DFT results

Calculations on trigonal Ta2WMoCo8 [P3m1, trigonal] with BEEF-vdW yield a N(E) within ~0.4 eV of EF of 1.448 states/eV per atom, a spin polarization P close to the Fermi level of -17.97 % and a highest spin moment of any atom of 1.279 μB.